DFT results

At the revTPSS level, cubic ordered Ti0.5Zr0.5Zn [Fm-3m, No. 225] shows a density of states within about 0.2 eV of the Fermi energy of 0.323 states/eV per atom.
According to MS0, cubic RuPdP [F-43m, No. 216] has a density of states within about 0.2 eV of the Fermi energy of 0.354 states/eV per atom and a mean Fermi velocity ⟨v_F⟩ of 7.985 10⁵ m/s.